[r2SCAN] SrRuGa in P4/nmm, (101) surface, 11.3 Å film: E_surf = 1.1 J m-2
[PBEsol] half-Heusler CoSnTa (110) surface in #216, 6.2 Å thick film: E_surf = 2.5 J m-2
[rMS-RPBEl] Cu3PtZn (001) surface in #12, 16.5 Å thick film (remark: doubtful: it includes the strain energy of another functional's geometry): E_surf = 1.3 J m-2
[SevenNet-l3i5 (machine-learned potential)] InZn5Zr6 (001) surface in #71, 6.5 Å thick film: E_surf = 1.2 J m-2